Calculated properties

freestanding ZrO$_{2}$ membrane with (100) faces and 6 cation layers, derived from the antipolar orthorhombic Pbca polymorph, orientation given in the axes of a 10.1 × 5.3 × 5.1 Å cell, both faces clean; r²SCAN on r²SCAN+rVV10 geometries (remark: not checked against measurements; it may have no barrier to the lower form; only metastable); surface energy (mean of both faces): 1.88 J/m2; energy relative to the bulk monoclinic (P21/c) phase: 562.6 meV per cation; magnitude of the difference between its faces' vacuum levels: 0.00 eV